Relaxed structures from a DFT study of S on Sb's site at the Sb core of the 90° Shockley partial in GaSb (F-43m)

They can include metastable forms and reference structures, such as a clean host or a free molecule. Learned potentials proposed many of the starting structures, and made any amorphous part.

The defect in the dipole's cell (Ga288SSb287), relaxed in r2SCAN:
576
Lattice="21.2393 -21.3152 0.0118 23.7565 21.3152 -0.032 0 0 17.3492" pbc="T T T"
Sb 22.119 -18.21 0.032
Ga 24.595 -17.313 0.023
Sb 24.483 -14.656 0.013
Sb 16.969 -14.646 0.026
Ga 19.476 -13.753 0.024
Ga 26.95 -13.724 0.002
Sb 11.882 -11.109 0.028
Sb 19.44 -11.089 0.014
Ga 21.948 -10.207 0.006
Sb 21.979 -7.545 0.002
Ga 31.894 -6.729 -0.007
Ga 9.306 -6.627 0.024
Ga 16.98 -6.647 0.001
Sb 9.216 -3.96 0.027
Ga 4.15 -3.107 0.03
Ga 19.654 -3.105 -0.006
Sb 20.015 -0.456 -0.006
Sb 41.275 -0.464 0.046
Sb 38.355 3.049 0.03
Sb 22.859 3.107 -0.012
Sb 15.522 3.237 -0.004
Ga 33.079 3.885 0.049
Ga 25.387 4.008 -0.016
Ga 40.843 4.008 0.015
Ga 17.998 4.066 -0.007
Sb 33.106 6.581 0.014
Sb 18.067 6.701 -0.002
Sb 25.505 6.666 -0.009
Ga 28.03 7.539 -0.005
Ga 35.634 7.507 0.008
Ga 20.552 7.575 -0.01
Sb 20.573 10.223 0
Sb 28.067 10.205 -0.001
Ga 15.601 11.076 0.014
Ga 23.062 11.113 -0.007
Ga 30.587 11.083 0.014
Sb 23.02 13.77 -0.001
Sb 30.559 13.757 0.002
Ga 18.03 14.635 0.015
Ga 25.516 14.655 -0.003
Sb 25.408 17.313 -0.002
Ga 20.378 18.199 0.016
Sb 39.164 -4.034 0.055
Ga 34.358 -3.115 0.093
S 34.215 -0.75 0.108
Sb 3.775 -0.45 0.111
Ga 1.232 0.446 0.055
Ga 8.601 0.43 0.087
Sb 15.565 13.718 0.052
Ga 38.726 0.385 0.177
Ga 14.951 0.677 0.335
Ga 12.662 0.664 1.34
Sb 13.228 -3.863 2.007
Sb 11.881 3.156 2.025
Sb 30.63 -11.09 2.135
Ga 33.131 -10.268 2.148
Sb 33.114 -7.642 2.144
Ga 28.202 -6.679 2.147
Ga 13.173 -6.554 2.099
Sb 28.294 -4.026 2.144
Ga 30.79 -3.177 2.149
Ga 15.856 -3.046 2.14
Sb 31.169 -0.536 2.076
Sb 23.739 -0.441 2.141
Ga 26.297 0.454 2.077
Sb 26.645 3.102 2.139
Ga 29.221 3.951 2.143
Ga 7.035 4.056 2.127
Ga 14.292 4.151 2.129
Ga 9.42 7.596 2.095
Sb 18.387 -18.198 2.207
Ga 20.873 -17.298 2.201
Sb 20.749 -14.643 2.188
Sb 28.19 -14.62 2.153
Ga 15.661 -13.797 2.195
Ga 23.241 -13.758 2.178
Sb 15.652 -11.108 2.179
Sb 23.196 -11.101 2.171
Ga 10.625 -10.174 2.199
Ga 18.174 -10.207 2.185
Ga 25.685 -10.206 2.167
Sb 25.708 -7.554 2.161
Sb 10.635 -7.473 2.187
Sb 18.21 -7.533 2.187
Ga 20.738 -6.655 2.174
Ga 35.552 -6.676 2.21
Sb 5.457 -3.973 2.207
Sb 20.865 -3.99 2.177
Ga 23.394 -3.091 2.156
Ga 7.965 -3.026 2.238
Ga 37.987 -3.027 2.219
Sb 16.412 -0.428 2.24
Ga 18.903 0.452 2.193
Ga 42.518 0.462 2.178
Sb 34.369 2.921 2.197
Sb 4.597 3.1 2.182
Sb 19.151 3.11 2.164
Ga 36.993 3.852 2.191
Ga 21.649 4.007 2.159
Sb 29.303 6.628 2.153
Sb 36.894 6.56 2.174
Sb 21.765 6.664 2.16
Sb 14.353 6.762 2.162
Ga 31.852 7.479 2.198
Ga 16.845 7.579 2.166
Ga 24.265 7.563 2.159
Sb 16.848 10.215 2.176
Sb 24.306 10.223 2.165
Sb 31.874 10.18 2.179
Ga 19.328 11.104 2.167
Ga 26.813 11.112 2.165
Sb 19.283 13.751 2.174
Sb 26.788 13.777 2.169
Ga 21.762 14.646 2.169
Ga 29.298 14.675 2.174
Sb 21.648 17.297 2.171
Ga 24.12 18.194 2.165
Sb 23.783 20.853 2.177
Sb 35.548 -4.022 2.27
Sb 37.316 -0.471 2.253
Ga 33.745 0.294 2.268
Ga 5.083 0.455 2.264
Sb 7.674 -0.362 2.422
Sb 12.669 -0.379 3.873
Ga 12.077 -2.976 4.229
Ga 29.941 0.41 4.206
Ga 38.809 0.413 4.209
Ga 10.677 4.108 4.224
Sb 10.658 6.738 4.249
Sb 24.48 -14.656 4.348
Ga 26.959 -13.767 4.337
Sb 19.449 -11.094 4.347
Sb 26.906 -11.12 4.331
Ga 14.392 -10.166 4.336
Ga 21.955 -10.211 4.34
Ga 29.389 -10.249 4.311
Sb 21.988 -7.551 4.335
Sb 29.382 -7.617 4.315
Sb 14.409 -7.47 4.308
Ga 31.882 -6.838 4.315
Ga 24.489 -6.654 4.328
Sb 31.896 -4.226 4.3
Sb 24.61 -3.997 4.32
Sb 39.202 -4.034 4.349
Ga 19.618 -3.081 4.341
Ga 27.117 -3.108 4.308
Sb 27.429 -0.459 4.272
Sb 41.34 -0.455 4.345
Ga 22.54 0.458 4.343
Sb 30.458 3.033 4.327
Sb 15.441 3.105 4.273
Sb 22.873 3.11 4.323
Sb 8.207 3.226 4.329
Ga 17.925 3.994 4.325
Ga 25.402 4.005 4.309
Ga 40.848 4.012 4.336
Sb 18.036 6.651 4.331
Sb 25.519 6.671 4.319
Ga 20.526 7.543 4.327
Ga 35.633 7.491 4.343
Ga 13.131 7.609 4.328
Ga 28.046 7.554 4.315
Sb 13.12 10.233 4.328
Sb 20.558 10.197 4.33
Sb 28.092 10.229 4.326
Ga 15.607 11.095 4.335
Ga 23.048 11.097 4.333
Ga 30.617 11.131 4.336
Sb 15.575 13.733 4.343
Sb 23.01 13.753 4.337
Sb 30.623 13.823 4.334
Ga 18.044 14.637 4.341
Ga 25.503 14.641 4.336
Sb 25.386 17.299 4.336
Ga 20.412 18.203 4.343
Sb 22.126 -18.205 4.37
Ga 24.603 -17.307 4.363
Sb 16.981 -14.645 4.358
Ga 19.486 -13.755 4.355
Sb 11.882 -11.12 4.361
Ga 16.954 -6.609 4.353
Ga 9.389 -6.507 4.364
Sb 17.045 -3.934 4.361
Sb 9.413 -3.794 4.367
Ga 4.118 -3.121 4.365
Sb 3.759 -0.46 4.368
Sb 19.989 -0.433 4.413
Ga 15.155 0.432 4.388
Ga 1.248 0.456 4.356
Sb 38.358 3.063 4.358
Ga 33.105 3.786 4.398
Sb 33.116 6.517 4.37
Ga 34.306 -3.264 4.487
Ga 8.787 0.657 4.694
Sb 33.904 -0.668 4.915
Ga 11.071 0.648 5.698
Sb 31.253 -0.659 6.225
Ga 30.768 -3.245 6.444
Sb 11.825 3.139 6.372
Ga 9.429 7.577 6.438
Sb 18.371 -18.201 6.545
Ga 20.864 -17.305 6.54
Sb 20.743 -14.647 6.529
Sb 28.187 -14.613 6.522
Ga 23.238 -13.764 6.521
Ga 15.706 -13.746 6.522
Sb 15.674 -11.074 6.503
Sb 23.191 -11.106 6.512
Sb 30.632 -11.101 6.478
Ga 10.625 -10.179 6.526
Ga 18.193 -10.196 6.512
Ga 25.681 -10.214 6.497
Ga 33.119 -10.243 6.509
Sb 25.701 -7.563 6.497
Sb 33.115 -7.618 6.51
Sb 10.633 -7.48 6.529
Sb 18.227 -7.533 6.504
Ga 20.75 -6.654 6.501
Ga 28.196 -6.699 6.485
Ga 13.167 -6.557 6.497
Sb 28.274 -4.054 6.48
Sb 5.43 -4.008 6.524
Sb 20.877 -3.995 6.494
Sb 13.215 -3.863 6.484
Ga 7.926 -3.053 6.517
Ga 23.404 -3.096 6.488
Ga 37.983 -3.141 6.516
Sb 37.768 -0.475 6.461
Sb 23.762 -0.448 6.493
Ga 26.276 0.473 6.454
Ga 42.555 0.465 6.501
Sb 4.594 3.113 6.523
Sb 19.127 3.102 6.499
Sb 26.632 3.117 6.481
Ga 14.309 4.009 6.458
Ga 21.639 3.994 6.487
Ga 29.191 3.991 6.466
Ga 37.061 3.977 6.529
Ga 7.044 4.066 6.526
Sb 36.956 6.646 6.512
Sb 14.332 6.66 6.476
Sb 21.758 6.656 6.495
Sb 29.291 6.655 6.489
Ga 24.264 7.548 6.489
Ga 31.839 7.501 6.507
Ga 16.813 7.552 6.492
Sb 16.832 10.199 6.502
Sb 24.301 10.209 6.499
Sb 31.869 10.193 6.503
Ga 19.321 11.078 6.497
Ga 26.81 11.092 6.497
Sb 19.287 13.725 6.495
Sb 26.776 13.756 6.501
Ga 21.761 14.644 6.507
Ga 29.284 14.644 6.499
Sb 21.659 17.299 6.511
Ga 24.132 18.202 6.512
Sb 23.842 20.869 6.52
Ga 35.601 -6.777 6.553
Sb 35.58 -4.151 6.599
Ga 15.808 -3.005 6.552
Sb 7.336 -0.436 6.623
Ga 4.855 0.45 6.577
Ga 18.676 0.458 6.573
Sb 34.544 3.029 6.609
Sb 16.074 -0.344 6.734
Ga 35.31 0.461 6.864
Sb 11.067 -0.414 8.21
Ga 30.14 0.439 8.479
Ga 29.41 -10.208 8.646
Sb 14.443 -7.517 8.644
Ga 27.125 -3.095 8.642
Ga 11.714 -3.008 8.557
Sb 27.551 -0.455 8.564
Ga 38.906 0.425 8.635
Ga 22.531 0.462 8.639
Sb 30.482 3.081 8.612
Ga 10.69 4.085 8.558
Sb 10.647 6.713 8.605
Ga 13.133 7.558 8.641
Sb 13.125 10.185 8.645
Sb 22.122 -18.208 8.713
Ga 24.598 -17.31 8.702
Sb 24.487 -14.652 8.69
Sb 16.973 -14.639 8.7
Ga 19.481 -13.751 8.698
Ga 26.954 -13.719 8.678
Sb 11.883 -11.104 8.701
Sb 19.442 -11.087 8.689
Sb 26.918 -11.077 8.67
Ga 14.404 -10.197 8.675
Ga 21.95 -10.204 8.68
Sb 29.426 -7.564 8.654
Sb 21.982 -7.543 8.676
Ga 24.489 -6.653 8.666
Ga 31.918 -6.702 8.67
Ga 9.305 -6.628 8.698
Ga 16.98 -6.645 8.675
Sb 31.968 -4.054 8.659
Sb 39.205 -4.09 8.667
Sb 9.213 -3.961 8.702
Sb 17.103 -3.982 8.667
Sb 24.612 -3.992 8.66
Ga 4.151 -3.11 8.711
Ga 19.652 -3.102 8.666
Sb 20.015 -0.454 8.665
Sb 41.397 -0.464 8.682
Sb 8.27 3.106 8.665
Sb 22.861 3.11 8.659
Sb 38.355 3.057 8.703
Sb 15.521 3.237 8.669
Ga 33.087 3.898 8.708
Ga 25.39 4.008 8.65
Ga 40.848 4.015 8.69
Ga 17.995 4.073 8.665
Sb 33.106 6.59 8.682
Sb 18.062 6.71 8.666
Sb 25.506 6.666 8.663
Ga 28.033 7.538 8.664
Ga 35.634 7.514 8.674
Ga 20.551 7.577 8.664
Sb 20.569 10.224 8.672
Sb 28.067 10.203 8.671
Ga 15.61 11.054 8.683
Ga 23.061 11.11 8.669
Ga 30.591 11.073 8.68
Sb 15.582 13.688 8.716
Sb 30.56 13.75 8.674
Sb 23.019 13.766 8.677
Ga 18.054 14.586 8.666
Ga 25.515 14.652 8.675
Sb 25.41 17.31 8.68
Ga 20.405 18.184 8.681
Ga 34.468 -3.261 8.813
Sb 3.785 -0.452 8.804
Ga 1.25 0.45 8.76
Ga 8.596 0.428 8.765
Ga 14.951 0.676 9.009
Sb 35.002 -0.687 9.303
Ga 12.662 0.662 10.014
Sb 13.228 -3.863 10.682
Sb 37.591 -0.651 10.663
Sb 31.081 -0.499 10.739
Ga 26.281 0.459 10.741
Sb 11.881 3.154 10.699
Sb 28.188 -14.624 10.829
Sb 23.196 -11.101 10.845
Sb 30.624 -11.102 10.81
Ga 33.124 -10.289 10.821
Ga 25.685 -10.204 10.841
Sb 33.11 -7.666 10.82
Sb 25.71 -7.551 10.834
Ga 20.735 -6.656 10.846
Ga 28.204 -6.673 10.819
Ga 13.173 -6.554 10.775
Sb 20.862 -3.991 10.848
Sb 28.299 -4.017 10.813
Ga 30.796 -3.159 10.828
Ga 23.389 -3.091 10.824
Ga 15.857 -3.044 10.815
Sb 23.729 -0.441 10.809
Sb 19.151 3.115 10.836
Sb 26.642 3.105 10.81
Ga 21.65 4.009 10.832
Ga 29.217 3.957 10.813
Ga 7.034 4.052 10.803
Ga 14.293 4.149 10.803
Sb 29.302 6.632 10.826
Sb 36.884 6.56 10.842
Sb 21.763 6.667 10.836
Sb 14.354 6.759 10.836
Ga 9.417 7.586 10.769
Ga 16.846 7.576 10.843
Ga 24.266 7.561 10.833
Sb 24.304 10.221 10.841
Ga 19.329 11.098 10.846
Ga 26.813 11.109 10.84
Sb 26.787 13.773 10.846
Ga 21.76 14.64 10.849
Ga 29.299 14.668 10.848
Ga 24.118 18.192 10.847
Sb 18.382 -18.198 10.885
Ga 20.873 -17.298 10.88
Sb 20.747 -14.644 10.864
Ga 15.654 -13.8 10.867
Ga 23.239 -13.758 10.854
Sb 15.649 -11.11 10.854
Ga 10.625 -10.173 10.874
Ga 18.171 -10.21 10.859
Sb 10.636 -7.473 10.861
Sb 18.208 -7.535 10.861
Ga 35.586 -6.822 10.925
Sb 5.457 -3.978 10.886
Ga 38 -3.263 10.856
Ga 7.965 -3.029 10.916
Sb 16.415 -0.427 10.913
Ga 18.906 0.456 10.865
Ga 42.495 0.464 10.881
Sb 34.287 3.006 10.938
Sb 4.598 3.098 10.86
Ga 36.938 3.849 10.855
Ga 31.851 7.481 10.873
Sb 16.848 10.21 10.857
Sb 31.874 10.182 10.853
Sb 19.282 13.744 10.855
Sb 21.645 17.293 10.852
Sb 23.766 20.852 10.874
Sb 35.56 -4.198 10.996
Ga 5.084 0.453 10.953
Sb 7.674 -0.364 11.104
Ga 33.531 0.442 11.172
Sb 12.673 -0.379 12.547
Ga 12.079 -2.976 12.904
Ga 29.871 0.431 12.883
Sb 15.442 3.105 12.948
Ga 10.678 4.104 12.899
Sb 10.656 6.733 12.924
Sb 22.125 -18.209 13.047
Ga 24.602 -17.309 13.039
Sb 16.962 -14.661 13.033
Sb 24.476 -14.659 13.024
Ga 19.473 -13.768 13.03
Ga 26.955 -13.772 13.012
Sb 11.881 -11.119 13.036
Sb 19.44 -11.105 13.021
Sb 26.9 -11.125 13.005
Ga 29.382 -10.258 12.985
Ga 14.391 -10.167 13.012
Ga 21.947 -10.218 13.014
Sb 21.981 -7.557 13.008
Sb 29.371 -7.627 12.987
Sb 14.409 -7.47 12.983
Ga 31.871 -6.857 12.985
Ga 24.482 -6.658 12.999
Ga 16.954 -6.609 13.028
Ga 9.39 -6.508 13.039
Sb 31.87 -4.245 12.972
Sb 24.599 -4.001 12.989
Sb 17.046 -3.934 13.035
Sb 9.415 -3.795 13.043
Ga 4.114 -3.123 13.043
Ga 19.619 -3.081 13.015
Ga 27.102 -3.109 12.974
Sb 27.379 -0.456 12.952
Sb 41.188 -0.467 12.986
Ga 38.593 0.431 13.003
Ga 22.543 0.457 13.02
Sb 30.435 3.046 13.011
Sb 22.873 3.109 12.997
Sb 38.304 3.083 13.025
Sb 8.209 3.222 13.004
Ga 17.927 3.994 13.001
Ga 25.402 4.004 12.985
Ga 40.83 3.992 13.011
Sb 18.037 6.65 13.009
Sb 25.52 6.669 12.995
Ga 20.526 7.546 13.006
Ga 35.628 7.492 13.021
Ga 13.13 7.6 13.003
Ga 28.046 7.552 12.994
Sb 13.117 10.222 13.003
Sb 20.555 10.201 13.015
Sb 28.092 10.227 13.002
Ga 15.612 11.055 13.037
Ga 23.046 11.097 13.011
Ga 30.616 11.131 13.011
Sb 23.005 13.754 13.019
Sb 30.624 13.822 13.009
Ga 18.042 14.61 13.033
Ga 25.499 14.64 13.013
Sb 25.38 17.298 13.017
Ga 20.394 18.2 13.018
Sb 39.196 -4.059 13.062
Ga 34.282 -3.296 13.139
Sb 3.744 -0.463 13.053
Sb 19.991 -0.432 13.087
Ga 1.224 0.449 13.052
Ga 15.158 0.432 13.063
Ga 33.063 3.853 13.137
Sb 33.097 6.56 13.077
Sb 15.584 13.685 13.08
Ga 8.793 0.656 13.37
Sb 33.781 -0.707 13.585
Ga 11.076 0.648 14.373
Sb 31.161 -0.685 14.888
Sb 11.827 3.139 15.048
Sb 28.237 -4.068 15.148
Ga 30.726 -3.281 15.117
Ga 14.31 4.009 15.134
Ga 9.428 7.574 15.111
Sb 18.354 -18.209 15.217
Ga 20.853 -17.315 15.211
Sb 20.732 -14.657 15.203
Sb 28.187 -14.615 15.196
Ga 15.689 -13.764 15.2
Ga 23.228 -13.772 15.195
Sb 15.666 -11.088 15.177
Sb 23.183 -11.114 15.186
Sb 30.628 -11.105 15.151
Ga 33.117 -10.251 15.181
Ga 10.626 -10.178 15.204
Ga 18.186 -10.205 15.187
Ga 25.672 -10.223 15.171
Sb 25.687 -7.572 15.169
Sb 33.099 -7.628 15.183
Sb 10.636 -7.48 15.204
Sb 18.224 -7.539 15.178
Ga 35.57 -6.751 15.25
Ga 20.747 -6.658 15.176
Ga 28.18 -6.712 15.157
Ga 13.169 -6.557 15.172
Sb 5.432 -4.009 15.198
Sb 20.875 -3.998 15.168
Sb 13.218 -3.863 15.159
Ga 37.953 -3.155 15.224
Ga 7.928 -3.054 15.19
Ga 23.402 -3.099 15.164
Ga 15.811 -3.005 15.228
Sb 23.755 -0.451 15.177
Ga 4.86 0.45 15.246
Ga 42.419 0.442 15.188
Ga 18.68 0.456 15.25
Ga 26.267 0.472 15.152
Sb 4.597 3.112 15.197
Sb 19.128 3.099 15.175
Sb 26.624 3.116 15.165
Ga 37.016 3.945 15.232
Ga 21.64 3.992 15.163
Ga 29.179 3.99 15.158
Ga 7.045 4.065 15.2
Sb 36.936 6.623 15.19
Sb 14.333 6.659 15.153
Sb 21.76 6.655 15.171
Sb 29.287 6.656 15.173
Ga 16.817 7.54 15.178
Ga 24.265 7.546 15.165
Ga 31.826 7.526 15.207
Sb 16.838 10.185 15.201
Sb 24.302 10.208 15.174
Sb 31.864 10.21 15.189
Ga 19.318 11.088 15.185
Ga 26.811 11.091 15.172
Sb 19.277 13.739 15.201
Sb 26.777 13.754 15.176
Ga 29.285 14.644 15.173
Ga 21.752 14.652 15.186
Sb 21.639 17.311 15.195
Ga 24.115 18.207 15.187
Sb 23.755 20.866 15.187
Sb 35.533 -4.11 15.29
Sb 37.629 -0.505 15.278
Sb 7.34 -0.437 15.296
Sb 34.504 2.967 15.315
Sb 16.076 -0.344 15.409
Ga 35.13 0.338 15.584
Sb 11.071 -0.414 16.884
Ga 11.716 -3.008 17.232
Ga 30.168 0.414 17.19
Ga 10.691 4.088 17.233
Sb 26.911 -11.084 17.344
Ga 14.403 -10.2 17.35
Ga 29.402 -10.218 17.319
Sb 29.405 -7.578 17.326
Sb 14.443 -7.52 17.318
Ga 24.487 -6.655 17.342
Sb 31.923 -4.092 17.32
Sb 17.104 -3.984 17.342
Sb 24.609 -3.993 17.338
Ga 27.121 -3.098 17.324
Sb 27.565 -0.46 17.252
Ga 22.531 0.459 17.324
Sb 8.271 3.108 17.339
Sb 30.48 3.065 17.296
Sb 10.648 6.716 17.28
Ga 13.134 7.562 17.317
Sb 13.123 10.191 17.322
